Relaxed structures from a DFT study of these cases, among others:
- the reaction O(surface) + H2S(g) → S(surface) + H2O(g) on initially bare wurtzite ZnO(10-10), after replacing 0.7 O per nm² by S
- the reaction O(surface) + 1/2 S2(g) → S(surface) + 1/2 O2(g) on initially bare wurtzite ZnO(10-10), after replacing 0.7 O per nm² by S
- the reaction O(surface) + H2S(g) → S(surface) + H2O(g) on initially bare wurtzite ZnO(10-10), after replacing 1.5 O per nm² by S
- the reaction O(surface) + 1/2 S2(g) → S(surface) + 1/2 O2(g) on initially bare wurtzite ZnO(10-10), after replacing 1.5 O per nm² by S
- the reaction O(surface) + H2S(g) → S(surface) + H2O(g) on initially bare wurtzite ZnO(10-10), after replacing 3.0 O per nm² by S
- the reaction O(surface) + 1/2 S2(g) → S(surface) + 1/2 O2(g) on initially bare wurtzite ZnO(10-10), after replacing 3.0 O per nm² by S
- the reaction O(surface) + H2S(g) → S(surface) + H2O(g) on initially bare wurtzite ZnO(10-10), after replacing 4.5 O per nm² by S
- the reaction O(surface) + 1/2 S2(g) → S(surface) + 1/2 O2(g) on initially bare wurtzite ZnO(10-10), after replacing 4.5 O per nm² by S

They can include metastable forms and reference structures, such as a clean host or a free molecule. Learned potentials proposed many of the starting structures, and made any amorphous part.

The surface at one coverage (O63SZn64), relaxed in r2SCAN+rVV10 with the first 64 atoms held:
128
Lattice="12.9027 0 0 0 10.3924 0 0 0 29" pbc="T T F"
O 1.611 1.972 2
O 4.837 1.972 2
O 8.062 1.972 2
O 11.288 1.972 2
O 1.611 7.168 2
O 4.837 7.168 2
O 8.062 7.168 2
O 11.288 7.168 2
Zn 1.607 0.163 2.344
Zn 4.833 0.163 2.344
Zn 8.059 0.163 2.344
Zn 11.284 0.163 2.344
Zn 1.607 5.359 2.344
Zn 4.833 5.359 2.344
Zn 8.059 5.359 2.344
Zn 11.284 5.359 2.344
Zn 3.224 2.578 2.815
Zn 6.45 2.578 2.815
Zn 9.675 2.578 2.815
Zn 12.901 2.578 2.815
Zn 3.224 7.774 2.815
Zn 6.45 7.774 2.815
Zn 9.675 7.774 2.815
Zn 12.901 7.774 2.815
O 3.22 4.541 2.964
O 6.446 4.541 2.964
O 9.671 4.541 2.964
O 12.897 4.541 2.964
O 3.22 9.737 2.964
O 6.446 9.737 2.964
O 9.671 9.737 2.964
O 12.897 9.737 2.964
O 0.003 1.941 4.765
O 3.228 1.941 4.765
O 6.454 1.941 4.765
O 9.68 1.941 4.765
O 0.003 7.137 4.765
O 3.228 7.137 4.765
O 6.454 7.137 4.765
O 9.68 7.137 4.765
Zn -0.001 5.179 4.878
Zn 3.225 5.179 4.878
Zn 6.45 5.179 4.878
Zn 9.676 5.179 4.878
Zn -0.001 10.376 4.878
Zn 3.225 10.376 4.878
Zn 6.45 10.376 4.878
Zn 9.676 10.376 4.878
Zn 1.616 2.556 5.675
Zn 4.841 2.556 5.675
Zn 8.067 2.556 5.675
Zn 11.293 2.556 5.675
Zn 1.616 7.752 5.675
Zn 4.841 7.752 5.675
Zn 8.067 7.752 5.675
Zn 11.293 7.752 5.675
O 1.612 4.53 5.758
O 4.838 4.53 5.758
O 8.064 4.53 5.758
O 11.289 4.53 5.758
O 1.612 9.726 5.758
O 4.838 9.726 5.758
O 8.064 9.726 5.758
O 11.289 9.726 5.758
O 1.624 1.939 7.564
O 4.84 1.937 7.558
O 8.056 1.939 7.564
O 11.292 1.927 7.557
Zn 1.627 5.144 7.649
Zn 8.051 5.144 7.649
Zn 4.839 5.153 7.644
Zn 11.29 5.154 7.634
O 1.617 7.117 7.554
O 4.84 7.122 7.555
O 8.064 7.117 7.554
O 11.292 7.128 7.557
Zn 11.29 10.345 7.642
Zn 1.612 10.355 7.64
Zn 4.839 10.354 7.638
Zn 8.066 10.355 7.64
Zn 0.001 2.576 8.44
Zn 9.679 2.575 8.44
Zn 0.005 7.771 8.434
Zn 3.227 7.778 8.432
Zn 6.454 7.777 8.432
Zn 9.675 7.771 8.434
Zn 3.237 2.574 8.46
Zn 6.443 2.574 8.46
O 0.001 4.533 8.533
O 9.677 4.532 8.533
O 0.003 9.728 8.546
O 3.226 9.733 8.541
O 6.452 9.733 8.541
O 9.675 9.728 8.546
O 3.241 4.539 8.596
O 6.436 4.539 8.595
O 0.001 1.929 10.346
O 9.68 1.928 10.346
O 3.213 7.132 10.332
O 6.469 7.132 10.332
O 9.684 7.132 10.346
O 12.9 7.132 10.345
O 3.248 1.921 10.359
O 6.433 1.921 10.359
Zn 3.199 5.168 10.525
Zn 6.479 5.168 10.525
Zn 9.7 5.168 10.478
Zn 12.881 5.168 10.479
Zn 3.231 10.343 10.493
Zn 6.447 10.343 10.493
Zn -0.001 10.361 10.496
Zn 9.679 10.361 10.496
Zn 1.625 2.728 10.974
Zn 8.057 2.728 10.973
Zn 11.292 2.743 10.977
Zn 1.608 7.95 10.971
Zn 4.841 7.904 10.99
Zn 8.074 7.949 10.971
Zn 11.293 7.951 10.974
Zn 4.841 2.671 11.116
O 1.571 4.539 11.286
O 8.107 4.54 11.284
O 11.291 4.552 11.317
O 4.839 9.724 11.307
O 1.613 9.759 11.313
O 8.065 9.758 11.313
O 11.291 9.759 11.316
S 4.839 4.664 12.036

The surface at one coverage (O62S2Zn64), relaxed in r2SCAN+rVV10 with the first 64 atoms held:
128
Lattice="12.9027 0 0 0 10.3924 0 0 0 29" pbc="T T F"
O 1.611 1.972 2
O 4.837 1.972 2
O 8.062 1.972 2
O 11.288 1.972 2
O 1.611 7.168 2
O 4.837 7.168 2
O 8.062 7.168 2
O 11.288 7.168 2
Zn 1.607 0.163 2.344
Zn 4.833 0.163 2.344
Zn 8.059 0.163 2.344
Zn 11.284 0.163 2.344
Zn 1.607 5.359 2.344
Zn 4.833 5.359 2.344
Zn 8.059 5.359 2.344
Zn 11.284 5.359 2.344
Zn 3.224 2.578 2.815
Zn 6.45 2.578 2.815
Zn 9.675 2.578 2.815
Zn 12.901 2.578 2.815
Zn 3.224 7.774 2.815
Zn 6.45 7.774 2.815
Zn 9.675 7.774 2.815
Zn 12.901 7.774 2.815
O 3.22 4.541 2.964
O 6.446 4.541 2.964
O 9.671 4.541 2.964
O 12.897 4.541 2.964
O 3.22 9.737 2.964
O 6.446 9.737 2.964
O 9.671 9.737 2.964
O 12.897 9.737 2.964
O 0.003 1.941 4.765
O 3.228 1.941 4.765
O 6.454 1.941 4.765
O 9.68 1.941 4.765
O 0.003 7.137 4.765
O 3.228 7.137 4.765
O 6.454 7.137 4.765
O 9.68 7.137 4.765
Zn -0.001 5.179 4.878
Zn 3.225 5.179 4.878
Zn 6.45 5.179 4.878
Zn 9.676 5.179 4.878
Zn -0.001 10.376 4.878
Zn 3.225 10.376 4.878
Zn 6.45 10.376 4.878
Zn 9.676 10.376 4.878
Zn 1.616 2.556 5.675
Zn 4.841 2.556 5.675
Zn 8.067 2.556 5.675
Zn 11.293 2.556 5.675
Zn 1.616 7.752 5.675
Zn 4.841 7.752 5.675
Zn 8.067 7.752 5.675
Zn 11.293 7.752 5.675
O 1.612 4.53 5.758
O 4.838 4.53 5.758
O 8.064 4.53 5.758
O 11.289 4.53 5.758
O 1.612 9.726 5.758
O 4.838 9.726 5.758
O 8.064 9.726 5.758
O 11.289 9.726 5.758
O 1.607 1.929 7.558
O 4.84 1.922 7.552
O 8.073 1.929 7.558
O 11.292 1.937 7.555
Zn 11.29 5.15 7.644
Zn 1.599 5.15 7.647
Zn 4.839 5.159 7.631
Zn 8.079 5.15 7.647
O 1.622 7.125 7.558
O 4.84 7.134 7.555
O 8.058 7.125 7.558
O 11.291 7.118 7.552
Zn 1.628 10.347 7.647
Zn 4.839 10.346 7.644
Zn 8.05 10.346 7.647
Zn 11.29 10.355 7.631
Zn 3.228 2.577 8.431
Zn 6.453 2.577 8.431
Zn 0.002 7.774 8.431
Zn 9.679 7.773 8.431
Zn 9.685 2.569 8.454
Zn 12.898 2.569 8.454
O 3.226 4.533 8.523
O 6.452 4.533 8.523
Zn 3.234 7.766 8.453
Zn 6.446 7.766 8.454
O 0.001 9.729 8.523
O 9.677 9.729 8.523
O 9.69 4.534 8.59
O 12.89 4.534 8.59
O 3.239 9.73 8.59
O 6.439 9.73 8.59
O 3.214 1.922 10.325
O 6.467 1.922 10.324
O 0.016 7.118 10.324
O 9.665 7.118 10.324
O 9.705 1.916 10.351
O 12.879 1.916 10.351
O 3.253 7.113 10.35
O 6.428 7.112 10.351
Zn 3.252 5.141 10.471
Zn 6.426 5.141 10.471
Zn 0.024 5.158 10.521
Zn 9.654 5.158 10.522
Zn 9.704 10.338 10.471
Zn 12.878 10.338 10.472
Zn 3.203 10.354 10.522
Zn 6.475 10.354 10.522
Zn 1.599 2.723 10.97
Zn 4.841 2.694 10.992
Zn 8.083 2.723 10.97
Zn 1.631 7.919 10.97
Zn 8.05 7.92 10.97
Zn 11.292 7.89 10.992
Zn 11.292 2.668 11.115
Zn 4.841 7.864 11.115
O 1.654 4.534 11.282
O 4.839 4.513 11.306
O 8.024 4.534 11.283
O 1.573 9.73 11.283
O 8.106 9.73 11.282
O 11.29 9.709 11.306
S 11.29 4.659 12.037
S 4.839 9.854 12.037

The surface at one coverage (O60S4Zn64), relaxed in r2SCAN+rVV10 with the first 64 atoms held:
128
Lattice="12.9027 0 0 0 10.3924 0 0 0 29" pbc="T T F"
O 1.611 1.972 2
O 4.837 1.972 2
O 8.062 1.972 2
O 11.288 1.972 2
O 1.611 7.168 2
O 4.837 7.168 2
O 8.062 7.168 2
O 11.288 7.168 2
Zn 1.607 0.163 2.344
Zn 4.833 0.163 2.344
Zn 8.059 0.163 2.344
Zn 11.284 0.163 2.344
Zn 1.607 5.359 2.344
Zn 4.833 5.359 2.344
Zn 8.059 5.359 2.344
Zn 11.284 5.359 2.344
Zn 3.224 2.578 2.815
Zn 6.45 2.578 2.815
Zn 9.675 2.578 2.815
Zn 12.901 2.578 2.815
Zn 3.224 7.774 2.815
Zn 6.45 7.774 2.815
Zn 9.675 7.774 2.815
Zn 12.901 7.774 2.815
O 3.22 4.541 2.964
O 6.446 4.541 2.964
O 9.671 4.541 2.964
O 12.897 4.541 2.964
O 3.22 9.737 2.964
O 6.446 9.737 2.964
O 9.671 9.737 2.964
O 12.897 9.737 2.964
O 0.003 1.941 4.765
O 3.228 1.941 4.765
O 6.454 1.941 4.765
O 9.68 1.941 4.765
O 0.003 7.137 4.765
O 3.228 7.137 4.765
O 6.454 7.137 4.765
O 9.68 7.137 4.765
Zn -0.001 5.179 4.878
Zn 3.225 5.179 4.878
Zn 6.45 5.179 4.878
Zn 9.676 5.179 4.878
Zn -0.001 10.376 4.878
Zn 3.225 10.376 4.878
Zn 6.45 10.376 4.878
Zn 9.676 10.376 4.878
Zn 1.616 2.556 5.675
Zn 4.841 2.556 5.675
Zn 8.067 2.556 5.675
Zn 11.293 2.556 5.675
Zn 1.616 7.752 5.675
Zn 4.841 7.752 5.675
Zn 8.067 7.752 5.675
Zn 11.293 7.752 5.675
O 1.612 4.53 5.758
O 4.838 4.53 5.758
O 8.064 4.53 5.758
O 11.289 4.53 5.758
O 1.612 9.726 5.758
O 4.838 9.726 5.758
O 8.064 9.726 5.758
O 11.289 9.726 5.758
O 4.84 1.911 7.543
O 11.292 1.911 7.543
O 1.615 7.108 7.543
O 8.066 7.108 7.543
O 1.614 1.944 7.561
O 8.066 1.944 7.561
Zn 4.839 5.169 7.631
Zn 11.29 5.169 7.631
O 4.84 7.141 7.561
O 11.291 7.141 7.561
Zn 1.613 10.365 7.631
Zn 8.065 10.365 7.631
Zn 1.613 5.135 7.654
Zn 8.065 5.135 7.654
Zn 4.839 10.331 7.654
Zn 11.29 10.331 7.654
Zn 3.243 2.567 8.445
Zn 6.438 2.567 8.445
Zn 9.694 2.568 8.445
Zn 12.889 2.568 8.445
Zn 0.017 7.763 8.445
Zn 3.212 7.764 8.445
Zn 6.468 7.764 8.445
Zn 9.664 7.763 8.445
O 3.245 4.53 8.559
O 6.433 4.53 8.56
O 9.696 4.531 8.56
O 12.884 4.531 8.56
O 0.019 9.726 8.56
O 3.207 9.727 8.56
O 6.471 9.727 8.56
O 9.659 9.726 8.56
O 3.267 1.897 10.323
O 6.414 1.897 10.322
O 9.718 1.897 10.322
O 12.866 1.897 10.322
O 0.041 7.093 10.323
O 3.188 7.093 10.322
O 6.493 7.093 10.322
O 9.64 7.093 10.323
Zn 0.005 5.123 10.494
Zn 3.222 5.123 10.492
Zn 6.457 5.123 10.493
Zn 9.674 5.123 10.493
Zn 3.231 10.319 10.493
Zn 6.447 10.319 10.493
Zn 9.682 10.319 10.492
Zn 12.9 10.319 10.493
Zn 1.615 2.631 10.985
Zn 8.066 2.63 10.985
Zn 4.841 7.825 10.985
Zn 11.292 7.828 10.985
Zn 4.841 2.661 11.107
Zn 11.292 2.659 11.107
Zn 1.615 7.856 11.107
Zn 8.066 7.857 11.107
O 1.614 4.454 11.226
O 8.065 4.454 11.225
O 4.84 9.649 11.225
O 11.291 9.651 11.226
S 4.839 4.654 12.032
S 11.29 4.651 12.032
S 1.614 9.849 12.032
S 8.065 9.849 12.032

The surface at one coverage (O58S6Zn64), relaxed in r2SCAN+rVV10 with the first 64 atoms held:
128
Lattice="12.9027 0 0 0 10.3924 0 0 0 29" pbc="T T F"
O 1.611 1.972 2
O 4.837 1.972 2
O 8.062 1.972 2
O 11.288 1.972 2
O 1.611 7.168 2
O 4.837 7.168 2
O 8.062 7.168 2
O 11.288 7.168 2
Zn 1.607 0.163 2.344
Zn 4.833 0.163 2.344
Zn 8.059 0.163 2.344
Zn 11.284 0.163 2.344
Zn 1.607 5.359 2.344
Zn 4.833 5.359 2.344
Zn 8.059 5.359 2.344
Zn 11.284 5.359 2.344
Zn 3.224 2.578 2.815
Zn 6.45 2.578 2.815
Zn 9.675 2.578 2.815
Zn 12.901 2.578 2.815
Zn 3.224 7.774 2.815
Zn 6.45 7.774 2.815
Zn 9.675 7.774 2.815
Zn 12.901 7.774 2.815
O 3.22 4.541 2.964
O 6.446 4.541 2.964
O 9.671 4.541 2.964
O 12.897 4.541 2.964
O 3.22 9.737 2.964
O 6.446 9.737 2.964
O 9.671 9.737 2.964
O 12.897 9.737 2.964
O 0.003 1.941 4.765
O 3.228 1.941 4.765
O 6.454 1.941 4.765
O 9.68 1.941 4.765
O 0.003 7.137 4.765
O 3.228 7.137 4.765
O 6.454 7.137 4.765
O 9.68 7.137 4.765
Zn -0.001 5.179 4.878
Zn 3.225 5.179 4.878
Zn 6.45 5.179 4.878
Zn 9.676 5.179 4.878
Zn -0.001 10.376 4.878
Zn 3.225 10.376 4.878
Zn 6.45 10.376 4.878
Zn 9.676 10.376 4.878
Zn 1.616 2.556 5.675
Zn 4.841 2.556 5.675
Zn 8.067 2.556 5.675
Zn 11.293 2.556 5.675
Zn 1.616 7.752 5.675
Zn 4.841 7.752 5.675
Zn 8.067 7.752 5.675
Zn 11.293 7.752 5.675
O 1.612 4.53 5.758
O 4.838 4.53 5.758
O 8.064 4.53 5.758
O 11.289 4.53 5.758
O 1.612 9.726 5.758
O 4.838 9.726 5.758
O 8.064 9.726 5.758
O 11.289 9.726 5.758
O 1.642 1.929 7.544
O 8.038 1.93 7.544
O 1.642 7.125 7.546
O 8.038 7.125 7.546
O 11.291 7.122 7.547
O 4.84 1.927 7.564
O 11.291 1.926 7.552
Zn 1.647 5.158 7.632
Zn 8.031 5.158 7.632
Zn 11.29 5.15 7.639
O 4.84 7.123 7.561
Zn 11.29 10.346 7.641
Zn 1.647 10.356 7.63
Zn 8.031 10.356 7.63
Zn 4.839 5.15 7.661
Zn 4.839 10.345 7.664
Zn 0.018 2.564 8.42
Zn 9.661 2.564 8.42
Zn 0.017 7.765 8.417
Zn 9.663 7.765 8.417
Zn 3.232 2.563 8.476
Zn 6.448 2.564 8.476
O 0.028 4.525 8.505
O 9.65 4.525 8.505
Zn 3.232 7.755 8.478
Zn 6.448 7.755 8.478
O 0.03 9.725 8.507
O 9.648 9.725 8.507
O 3.231 4.533 8.623
O 6.448 4.533 8.623
O 3.228 9.725 8.621
O 6.45 9.725 8.621
O 0.032 1.892 10.287
O 3.19 1.883 10.336
O 6.489 1.883 10.336
O 9.648 1.892 10.287
O 0.009 7.088 10.277
O 3.223 7.081 10.343
O 6.457 7.081 10.344
O 9.67 7.088 10.278
Zn 9.69 5.124 10.418
Zn 12.891 5.124 10.418
Zn 0.013 10.319 10.425
Zn 9.666 10.319 10.424
Zn 3.183 5.099 10.548
Zn 6.497 5.099 10.548
Zn 3.138 10.294 10.542
Zn 6.541 10.294 10.542
Zn 11.291 2.644 10.925
Zn 11.291 7.882 10.925
Zn 4.84 2.493 11.14
Zn 1.6 2.618 11.138
Zn 8.08 2.618 11.139
O 11.291 4.461 11.144
Zn 4.84 7.786 11.123
O 11.291 9.699 11.14
Zn 1.597 7.745 11.151
Zn 8.082 7.746 11.15
S 4.839 4.528 11.987
S 1.478 4.626 12.032
S 8.201 4.625 12.033
S 1.475 9.755 12.041
S 4.84 9.818 11.973
S 8.204 9.756 12.041

The surface at one coverage (O56S8Zn64), relaxed in r2SCAN+rVV10 with the first 64 atoms held:
128
Lattice="12.9027 0 0 0 10.3924 0 0 0 29" pbc="T T F"
O 1.611 1.972 2
O 4.837 1.972 2
O 8.062 1.972 2
O 11.288 1.972 2
O 1.611 7.168 2
O 4.837 7.168 2
O 8.062 7.168 2
O 11.288 7.168 2
Zn 1.607 0.163 2.344
Zn 4.833 0.163 2.344
Zn 8.059 0.163 2.344
Zn 11.284 0.163 2.344
Zn 1.607 5.359 2.344
Zn 4.833 5.359 2.344
Zn 8.059 5.359 2.344
Zn 11.284 5.359 2.344
Zn 3.224 2.578 2.815
Zn 6.45 2.578 2.815
Zn 9.675 2.578 2.815
Zn 12.901 2.578 2.815
Zn 3.224 7.774 2.815
Zn 6.45 7.774 2.815
Zn 9.675 7.774 2.815
Zn 12.901 7.774 2.815
O 3.22 4.541 2.964
O 6.446 4.541 2.964
O 9.671 4.541 2.964
O 12.897 4.541 2.964
O 3.22 9.737 2.964
O 6.446 9.737 2.964
O 9.671 9.737 2.964
O 12.897 9.737 2.964
O 0.003 1.941 4.765
O 3.228 1.941 4.765
O 6.454 1.941 4.765
O 9.68 1.941 4.765
O 0.003 7.137 4.765
O 3.228 7.137 4.765
O 6.454 7.137 4.765
O 9.68 7.137 4.765
Zn -0.001 5.179 4.878
Zn 3.225 5.179 4.878
Zn 6.45 5.179 4.878
Zn 9.676 5.179 4.878
Zn -0.001 10.376 4.878
Zn 3.225 10.376 4.878
Zn 6.45 10.376 4.878
Zn 9.676 10.376 4.878
Zn 1.616 2.556 5.675
Zn 4.841 2.556 5.675
Zn 8.067 2.556 5.675
Zn 11.293 2.556 5.675
Zn 1.616 7.752 5.675
Zn 4.841 7.752 5.675
Zn 8.067 7.752 5.675
Zn 11.293 7.752 5.675
O 1.612 4.53 5.758
O 4.838 4.53 5.758
O 8.064 4.53 5.758
O 11.289 4.53 5.758
O 1.612 9.726 5.758
O 4.838 9.726 5.758
O 8.064 9.726 5.758
O 11.289 9.726 5.758
O 1.637 1.926 7.528
O 8.01 1.937 7.549
O 11.27 1.916 7.527
O 1.635 7.112 7.527
O 4.895 7.134 7.549
O 11.268 7.122 7.528
O 4.813 1.92 7.574
Zn 1.619 5.148 7.635
Zn 4.893 5.163 7.634
Zn 11.25 5.165 7.618
O 8.092 7.116 7.574
Zn 11.284 10.344 7.635
Zn 1.653 10.361 7.618
Zn 8.01 10.359 7.634
Zn 8.09 5.145 7.672
Zn 4.814 10.341 7.672
Zn 9.658 2.575 8.411
Zn 12.898 2.561 8.398
Zn 0.007 7.757 8.398
Zn 3.247 7.771 8.411
Zn 3.203 2.5 8.539
Zn 6.42 2.564 8.501
O 3.264 4.474 8.473
O 12.874 4.524 8.495
Zn 9.702 7.696 8.539
Zn 6.485 7.76 8.501
O 0.029 9.72 8.495
O 9.639 9.67 8.473
O 6.477 4.543 8.649
O 6.426 9.739 8.649
O 9.701 4.535 8.666
O 3.202 9.731 8.666
O 0.109 1.907 10.207
O 9.613 1.867 10.194
O 3.291 7.063 10.194
O 12.796 7.103 10.207
Zn 3.282 5.065 10.317
Zn 12.633 5.192 10.337
Zn 9.621 10.261 10.317
Zn 0.271 10.388 10.337
O 6.325 1.907 10.363
O 6.579 7.103 10.363
Zn 6.67 5.125 10.554
Zn 6.235 10.321 10.554
Zn 9.865 4.751 10.677
Zn 3.039 9.947 10.677
S 2.999 1.934 10.815
S 9.905 7.13 10.814
Zn 11.289 1.899 11.196
O 1.549 5.056 11.171
Zn 1.615 7.096 11.196
O 11.355 10.252 11.171
Zn 8.052 2.195 11.282
Zn 4.979 2.845 11.315
Zn 1.089 3.188 11.331
Zn 4.852 7.391 11.282
Zn 7.925 8.041 11.315
Zn 11.816 8.384 11.331
S 4.79 4.952 12.029
S 8.115 10.148 12.029
S 11.669 3.976 12.072
S 8.144 4.281 12.061
S 1.235 9.173 12.072
S 4.761 9.477 12.061

The surface at one coverage (O52S12Zn64), relaxed in r2SCAN+rVV10 with the first 64 atoms held:
128
Lattice="12.9027 0 0 0 10.3924 0 0 0 29" pbc="T T F"
O 1.611 1.972 2
O 4.837 1.972 2
O 8.062 1.972 2
O 11.288 1.972 2
O 1.611 7.168 2
O 4.837 7.168 2
O 8.062 7.168 2
O 11.288 7.168 2
Zn 1.607 0.163 2.344
Zn 4.833 0.163 2.344
Zn 8.059 0.163 2.344
Zn 11.284 0.163 2.344
Zn 1.607 5.359 2.344
Zn 4.833 5.359 2.344
Zn 8.059 5.359 2.344
Zn 11.284 5.359 2.344
Zn 3.224 2.578 2.815
Zn 6.45 2.578 2.815
Zn 9.675 2.578 2.815
Zn 12.901 2.578 2.815
Zn 3.224 7.774 2.815
Zn 6.45 7.774 2.815
Zn 9.675 7.774 2.815
Zn 12.901 7.774 2.815
O 3.22 4.541 2.964
O 6.446 4.541 2.964
O 9.671 4.541 2.964
O 12.897 4.541 2.964
O 3.22 9.737 2.964
O 6.446 9.737 2.964
O 9.671 9.737 2.964
O 12.897 9.737 2.964
O 0.003 1.941 4.765
O 3.228 1.941 4.765
O 6.454 1.941 4.765
O 9.68 1.941 4.765
O 0.003 7.137 4.765
O 3.228 7.137 4.765
O 6.454 7.137 4.765
O 9.68 7.137 4.765
Zn -0.001 5.179 4.878
Zn 3.225 5.179 4.878
Zn 6.45 5.179 4.878
Zn 9.676 5.179 4.878
Zn -0.001 10.376 4.878
Zn 3.225 10.376 4.878
Zn 6.45 10.376 4.878
Zn 9.676 10.376 4.878
Zn 1.616 2.556 5.675
Zn 4.841 2.556 5.675
Zn 8.067 2.556 5.675
Zn 11.293 2.556 5.675
Zn 1.616 7.752 5.675
Zn 4.841 7.752 5.675
Zn 8.067 7.752 5.675
Zn 11.293 7.752 5.675
O 1.612 4.53 5.758
O 4.838 4.53 5.758
O 8.064 4.53 5.758
O 11.289 4.53 5.758
O 1.612 9.726 5.758
O 4.838 9.726 5.758
O 8.064 9.726 5.758
O 11.289 9.726 5.758
O 1.633 1.966 7.542
O 7.993 7.095 7.487
O 11.372 7.062 7.477
Zn 1.655 0.007 7.592
O 8.105 1.902 7.558
O 11.268 1.916 7.574
O 4.84 1.958 7.561
Zn 7.946 5.126 7.596
Zn 11.387 5.104 7.641
Zn 4.743 5.173 7.622
O 1.617 7.141 7.59
O 4.847 7.142 7.572
Zn 11.354 10.331 7.617
Zn 4.857 10.39 7.609
Zn 1.611 5.174 7.669
Zn 8.029 10.327 7.653
Zn 0.005 2.612 8.413
Zn 6.481 2.49 8.503
Zn 3.24 2.598 8.497
O 6.341 4.46 8.5
Zn 9.7 7.234 8.473
Zn 3.237 7.731 8.53
Zn 6.462 7.793 8.488
O 0.1 9.679 8.522
O 3.243 9.729 8.475
Zn 9.662 2.451 8.623
Zn 12.892 7.67 8.605
O 6.404 9.768 8.635
O 0.048 4.544 8.655
O 3.205 4.571 8.69
S 9.719 9.461 8.976
S 9.607 4.788 9.102
O 0.035 1.864 10.231
O 3.144 1.75 10.27
O 6.596 1.872 10.331
Zn 6.332 5.094 10.29
O 12.258 7.066 10.305
Zn 3.373 10.129 10.331
Zn 12.798 10.311 10.27
O 9.722 1.837 10.493
Zn 3.078 5.218 10.609
Zn 12.66 5.228 10.64
S 7.018 7.194 10.632
Zn 6.595 10.236 10.554
S 3.1 7.511 10.814
Zn 1.628 2.603 11.039
Zn 11.37 2.59 11.116
Zn 9.946 10.34 11.132
Zn 4.862 2.057 11.281
Zn 8.087 2.241 11.533
O 11.326 4.307 11.716
S 4.913 4.256 11.824
Zn 11.477 7.806 11.816
S 1.466 4.524 12.024
Zn 5.084 7.816 11.973
S 4.714 10.237 12.097
S 11.944 10.012 12.248
S 8.069 10.192 12.344
Zn 9.885 4.977 12.648
Zn 8.026 7.967 12.982
S 8.205 3.627 13.296
Zn 6.549 5.125 13.272
S 10.063 7.068 13.382
S 6.089 7.184 13.96
